{"compound": "TaSiC2 (11-20) surface", "space_group": "#160", "system": "4.8 Å film", "method": "GGA-PBE", "surface energy γ [J m-2]": 1.87}
{"compound": "Ni2GeSi", "space_group": "Pmn21", "system": "(100) surface, 8.4 Å film", "method": "GGA-PBE", "remark": "doubtful: it includes the strain energy of another functional's geometry", "surface energy γ [J m-2]": 1.65}
{"compound": "BaAg2TiS4", "space_group": "I222", "system": "(010) surface, 3.5 Å film", "method": "rev-vdW-DF2", "remark": "doubtful: it includes the strain energy of another functional's geometry", "surface energy γ [J m-2]": 0.39}
{"compound": "Mo-Ru compound MoRu", "space_group": "#187", "system": "(11-20) facet, 6.8 Å film", "method": "GGA-PBEsol", "surface energy γ [J m-2]": 3.05}
{"compound": "stishovite (SiO2)", "space_group": "P42/mnm", "system": "(100) surface, 8.5 Å film", "method": "SevenNet-0 (machine-learned potential)", "surface energy γ [J m-2]": 1.07, "measured": "SiO2 (phase not stated): mean surface energy 0.307 J/m² (silica)"}
{"compound": "RuNiGe2 (ruthenium nickel germanide)", "space_group": "#4", "system": "(100) facet, 9.4 Å film", "method": "GGA-PBEsol", "surface energy γ [J m-2]": 1.71}
{"compound": "AgCuS (silver copper sulfide)", "space_group": "#62", "system": "(010) facet, 4.0 Å film", "method": "GGA-PBEsol", "surface energy γ [J m-2]": 0.37}
{"compound": "ordered In0.5Ga0.5N (11-20) surface", "space_group": "#156", "system": "6.7 Å film", "method": "PET-MAD-S 1.6 (machine-learned potential)", "surface energy γ [J m-2]": 1.41}